formula	case	theory	remark	result
a shorted capacitor of wurtzite Al0.75Y0.25N (0001) between N-ended HfN(111) electrodes	8 cation planes thick, ordered alloy with zigzag chains of the rarer cation, rock-salt HfN strained to fit the film, abrupt single-domain model	RPBE on r2SCAN+rVV10 geometries	the same calculation in r2SCAN+rVV10 missed its lab check; an electrode reconstructed; includes any change in the interface's bonding	change in the electron barrier on polarization switching (pointing away from the electrode minus toward it) 0.74 eV
MFM capacitor at V = 0 (film: Pca21 Hf$_{0.5}$Zr$_{0.5}$O$_{2}$ (001), both electrodes: TiN (111) with Ti termination)	8 cation planes thick, ordered alloy, at +1% biaxial strain, rock-salt TiN strained to fit the film, abrupt single-domain model, polarization counted from cubic fluorite	spin-polarized r2SCAN+rVV10 on geometries relaxed without spin	the same calculation in r2SCAN+rVV10 missed its lab check; includes any change in the interface's bonding	change in the electron barrier on polarization switching (pointing away from the electrode minus toward it) 0.08 eV
short-circuited Pt(111)/wurtzite Al$_{0.67}$Sc$_{0.33}$N(0001)/Pt(111) capacitor	8 cation planes thick, ordered alloy with zigzag chains of the rarer cation, fcc Pt strained to fit the film, single domain, with 1/3 F added for each outermost cation at its top interface, at the bottom electrode	spin-polarized r2SCAN+rVV10 on geometries relaxed without spin	the same calculation in r2SCAN+rVV10 missed its lab check; an interface reacted; includes any change in the interface's bonding	change in the electron barrier on polarization switching (pointing away from the electrode minus toward it) -0.46 eV
wurtzite-phase Al$_{0.67}$Sc$_{0.33}$N (0001) layer between two grounded Ti-terminated TiN (111) contacts	8 cation planes thick, ordered alloy with zigzag chains of the rarer cation, rock-salt TiN strained to fit the film, single domain, with Y in place of all the outermost cations at its top interface, at the top electrode	RPBE on r2SCAN+rVV10 geometries	the same calculation in r2SCAN+rVV10 missed its lab check; the electrode is strained by up to 5.6%; an interface reacted; carriers spilled into the film in r2SCAN+rVV10, so barriers and fields reflect a pinned band edge, not the interface; includes any change in the interface's bonding	change in the electron barrier on polarization switching (pointing away from the electrode minus toward it) -1.62 eV
short-circuited Ni/o-Hf$_{0.5}$Zr$_{0.5}$O$_{2}$/Ni heterostructure (polar Pca2_1 phase, all layers (001)-oriented)	8 cation planes thick, ordered alloy, fcc Ni strained to fit the film, abrupt single-domain model, polarization counted from cubic fluorite	PBEsol with a finer k-mesh on r2SCAN+rVV10 geometries	the same calculation in r2SCAN+rVV10 missed its lab check; includes any change in the interface's bonding	change in the electron barrier on polarization switching (pointing away from the electrode minus toward it) -0.44 eV
short-circuited Ag(111)/ZrO$_{2}$(001)/Ag(111) capacitor with a polar Pca2_1 film	8 cation planes thick, fcc Ag strained to fit the film, abrupt single-domain model, polarization counted from cubic fluorite	r2SCAN+rVV10	this method missed its lab check; the electrode is strained by up to 5.3%; includes any change in the interface's bonding	change in the electron barrier on polarization switching (pointing away from the electrode minus toward it) -0.02 eV; effective screening length -0.002 Å
a shorted capacitor of tetragonal (P4mm) PbTiO3 (001) on SrO-ended SrRuO3(001) and under Pd(001)	17 cation planes thick, ending in TiO2, cubic perovskite SrRuO3 and fcc Pd strained to fit the film, abrupt single-domain model, at the bottom electrode	TASK on r2SCAN+rVV10 geometries	the same calculation in r2SCAN+rVV10 missed its lab check; sensitive to spin; a band edge is near the Fermi level in r2SCAN+rVV10, so carriers may spill into the film; carriers spilled into the film in r2SCAN+rVV10, so barriers and fields reflect a pinned band edge, not the interface; includes any change in the interface's bonding	change in the electron barrier on polarization switching (pointing away from the electrode minus toward it) 2.05 eV
short-circuited Cr(110)/Hf$_{0.5}$Zr$_{0.5}$O$_{2}$(001)/Cr(110) capacitor with a polar Pca2_1 film	8 cation planes thick, ordered alloy, bcc Cr strained to fit the film, abrupt single-domain model, polarization counted from cubic fluorite	PBEsol with a finer k-mesh on r2SCAN+rVV10 geometries	the same calculation in r2SCAN+rVV10 missed its lab check; the electrode is strained by up to 5.4%; includes any change in the interface's bonding	change in the electron barrier on polarization switching (pointing away from the electrode minus toward it) -0.29 eV
WZ Al$_{0.75}$Y$_{0.25}$N(0001) between (0001)-oriented zirconium plates with no voltage across them	8 cation planes thick, ordered alloy with zigzag chains of the rarer cation, hcp Zr strained to fit the film, single domain	LDA on r2SCAN+rVV10 geometries	the same calculation in r2SCAN+rVV10 missed its lab check; an interface reacted; a band edge is near the Fermi level in r2SCAN+rVV10, so carriers may spill into the film; includes any change in the interface's bonding	change in the electron barrier on polarization switching (pointing away from the electrode minus toward it) -1.10 eV
short-circuited Pt/PbZr$_{0.5}$Ti$_{0.5}$O$_{3}$/Pt heterostructure (tetragonal P4mm film, all layers (001)-oriented)	16 cation planes thick, ending in (Zr,Ti)O2 below and PbO above, ordered alloy, fcc Pt strained to fit the film, abrupt single-domain model, at the bottom electrode	LDA on r2SCAN+rVV10 geometries	the same calculation in r2SCAN+rVV10 missed its lab check; includes any change in the interface's bonding	change in the electron barrier on polarization switching (pointing away from the electrode minus toward it) 0.51 eV
a shorted capacitor of polar (Pca21) Hf0.5Zr0.5O2 (001) between RuAl(110) electrodes	8 cation planes thick, ordered alloy, CsCl-type RuAl strained to fit the film, abrupt single-domain model, polarization counted from cubic fluorite, with 1/2 O removed for each outermost cation at its top interface, at the bottom electrode	PBEsol on r2SCAN+rVV10 geometries	the same calculation in r2SCAN+rVV10 missed its lab check; includes any change in the interface's bonding	change in the electron barrier on polarization switching (pointing away from the electrode minus toward it) -0.11 eV
a shorted capacitor of wurtzite Al0.67Sc0.33N (0001) on Mo(110) and under Ru(0001)	8 cation planes thick, ordered alloy with zigzag chains of the rarer cation, bcc Mo and hcp Ru strained to fit the film, abrupt single-domain model, at the bottom electrode	LDA on r2SCAN+rVV10 geometries	the same calculation in r2SCAN+rVV10 missed its lab check; includes any change in the interface's bonding	change in the electron barrier on polarization switching (pointing away from the electrode minus toward it) -0.24 eV
a shorted capacitor of polar (Pca21) Hf0.5Zr0.5O2 (001) between Ta-ended TaN(111) electrodes	8 cation planes thick, ordered alloy, rock-salt TaN strained to fit the film, abrupt single-domain model, polarization counted from cubic fluorite, with 1/2 O removed and 1/2 N added for each outermost cation at its top interface, at the bottom electrode	RPBE on r2SCAN+rVV10 geometries	the same calculation in r2SCAN+rVV10 missed its lab check; an electrode reconstructed; a band edge is near the Fermi level in r2SCAN+rVV10, so carriers may spill into the film; electrons in the film probably pin an interface's barrier; includes any change in the interface's bonding	change in the electron barrier on polarization switching (pointing away from the electrode minus toward it) -0.85 eV
MFM capacitor at V = 0 (film: Pca21 Hf$_{0.5}$Zr$_{0.5}$O$_{2}$ (001), both electrodes: HfN (111) with Hf termination)	8 cation planes thick, ordered alloy, rock-salt HfN strained to fit the film, abrupt single-domain model, polarization counted from cubic fluorite	TASK on r2SCAN+rVV10 geometries	the same calculation in r2SCAN+rVV10 missed its lab check; the electrode is strained by up to 5.3%; includes any change in the interface's bonding	change in the electron barrier on polarization switching (pointing away from the electrode minus toward it) 0.58 eV
wurtzite-phase GaN (0001) layer between two grounded V-terminated VN (111) contacts	8 cation planes thick, rock-salt VN strained to fit the film, single domain	r2SCAN+rVV10	this method missed its lab check; an interface reacted; carriers spilled into the film in r2SCAN+rVV10, so barriers and fields reflect a pinned band edge, not the interface; includes any change in the interface's bonding	change in the electron barrier on polarization switching (pointing away from the electrode minus toward it) -2.22 eV; effective screening length -0.068 Å
short-circuited W(110)/Hf$_{0.5}$Zr$_{0.5}$O$_{2}$(001)/W(110) capacitor with a polar Pca2_1 film	8 cation planes thick, ordered alloy, bcc W strained to fit the film, abrupt single-domain model, polarization counted from cubic fluorite, with 1/2 O added and 1/2 H added for each outermost cation at its top interface, at the top electrode	RPBE on r2SCAN+rVV10 geometries	the same calculation in r2SCAN+rVV10 missed its lab check; includes any change in the interface's bonding	change in the electron barrier on polarization switching (pointing away from the electrode minus toward it) -0.11 eV